First-principles data

Ga₄Pd₃Ca₂ [Fmmm] by r2SCAN → mean Bader charge on calcium atoms 1.38 e, mean Bader charge on palladium atoms -0.74 e, mean Bader charge on gallium atoms -0.14 e
PtTi₃N [Imma] by r2SCAN → mean Bader charge on titanium atoms 1.53 e, mean Bader charge on platinum atoms -2.63 e, mean Bader charge on nitrogen atoms -1.96 e
La3Mg7Ir4 [C2/m] by r2SCAN → mean Bader charge on lanthanum atoms 1.35 e, mean Bader charge on magnesium atoms 1.37 e, mean Bader charge on iridium atoms -3.41 e
Al₆Mn₆La [Imm2] by r2SCAN → mean Bader charge on lanthanum atoms 1.29 e, mean Bader charge on manganese atoms -0.43 e, mean Bader charge on aluminum atoms 0.22 e
NaKN [C2/m] by r²SCAN+rVV10 → mean Bader charge on potassium atoms 0.75 e, mean Bader charge on sodium atoms -0.17 e, mean Bader charge on nitrogen atoms -0.57 e
CoZnMg₆O₈ [P4/mmm] by r²SCAN+U → mean Bader charge on magnesium atoms 1.75 e, mean Bader charge on zinc atoms 1.31 e, mean Bader charge on cobalt atoms 1.33 e, mean Bader charge on oxygen atoms -1.64 e
Nb₃SiP₆O₂₄ [R3] by r2SCAN → mean Bader charge on niobium atoms 2.92 e, mean Bader charge on silicon atoms 3.41 e, mean Bader charge on phosphorus atoms 3.93 e, mean Bader charge on oxygen atoms -1.49 e
Y2Cu4GaSi3 [P-4m2] by r2SCAN → mean Bader charge on yttrium atoms 1.72 e, mean Bader charge on copper atoms -0.53 e, mean Bader charge on gallium atoms 0.02 e, mean Bader charge on silicon atoms -0.45 e
Pd2CuGa8 [C2/m] by r2SCAN → mean Bader charge on palladium atoms -0.80 e, mean Bader charge on copper atoms -0.14 e, mean Bader charge on gallium atoms 0.22 e
Ga₃Au₅Sr₂ [P-4m2] by r2SCAN → mean Bader charge on strontium atoms 1.47 e, mean Bader charge on gold atoms -0.63 e, mean Bader charge on gallium atoms 0.07 e
ZnZr [Pnma] by r2SCAN → mean Bader charge on zirconium atoms 1.12 e, mean Bader charge on zinc atoms -1.12 e
AlVTi₂ [P4/mmm] by r2SCAN → mean Bader charge on titanium atoms 0.78 e, mean Bader charge on vanadium atoms -0.59 e, mean Bader charge on aluminum atoms -0.98 e
Pd₅CaSi [P4/mmm] by r2SCAN → mean Bader charge on calcium atoms 1.33 e, mean Bader charge on palladium atoms -0.47 e, mean Bader charge on silicon atoms 1.00 e
In₄Au₄Mg₃ [Immm] by r2SCAN → mean Bader charge on magnesium atoms 1.59 e, mean Bader charge on gold atoms -1.52 e, mean Bader charge on indium atoms 0.33 e
Y6Sb3AsSe2 [C2/m] by r²SCAN+rVV10 → mean Bader charge on yttrium atoms 1.74 e, mean Bader charge on antimony atoms -1.80 e, mean Bader charge on arsenic atoms -1.96 e, mean Bader charge on selenium atoms -1.55 e
Bi₂AgCa₃ [Pnma] by r²SCAN+rVV10 → mean Bader charge on calcium atoms 1.36 e, mean Bader charge on silver atoms -0.88 e, mean Bader charge on bismuth atoms -1.60 e